With Stillinger-Weber (force field), we obtain for Cd2HgZn3Te6 [P31m] a volume of 31.0 Å3/atom.